DFT results

Formula, System, Theory, Remark, Result
Cu2O(100) with 5.6 bridging OH per nm² (a model of copper's native oxide), "reaction butanal → C4H7O* + H* (as an enolate), 1.43 nm² cell, gas at 10 Pa", transition-state theory on optB88-vdW//r2SCAN+rVV10, "r2SCAN+rVV10 missed its lab check on sticking probabilities; a by-product's leaving isn't counted; a lower path may exist; the product can fall back, so it assumes a further step that takes 1 s; with estimated vibrations", "lg(r_net / s⁻¹) per site, competing pathways excluded, T = 150 °C -11.5; lg(r_net / s⁻¹) per site, competing pathways excluded, T = 250 °C -11.8; lg(r_net / s⁻¹) per site, competing pathways excluded, T = 350 °C -12.2; lg(r_net / s⁻¹) per site, competing pathways excluded, T = 450 °C -12.5"
CH3C(CH2)(CH3)N adsorbed on Mo/Si-terminated tetragonal MoSi2(110), -, optB88-vdW//rev-vdW-DF2, the same calculation in rev-vdW-DF2 missed its lab check, "formation energy (gas-phase references: CH4, NH3, H2) 1.88 eV"
porous organosilicate glass (SiCOH) with two methyl groups to three Si (modelled as Si27C18O45H54), "one H2 molecule, at one cell's lowest site, centred 2.78 Å from the nearest atom of the undisturbed glass, closest contact H to H 2.68 Å", r2SCAN on r2SCAN+rVV10 geometries, not checked against measurements; the glass is a bond-switching model, "insertion energy (from the gas phase, negative when bound) -0.03 eV"
the reaction RuO(OH)* + H* → RuO* + H2O* on Ru(10-11), -, harmonic transition-state theory on r2SCAN+rVV10//rev-vdW-DF2, "the same calculation in rev-vdW-DF2 missed its lab check on barriers; the saddle is only one stage's, and another may be higher; DFT didn't follow the whole path", "log10 of the forward rate constant in s⁻¹ at 200 °C, per site at unit coverages -0.1; log10 of the forward rate constant in s⁻¹ at 300 °C, per site at unit coverages 2.3; log10 of the forward rate constant in s⁻¹ at 400 °C, per site at unit coverages 4.1; lg(k_rev/s⁻¹) at 300 °C, site-normalised, unit coverages 10.9"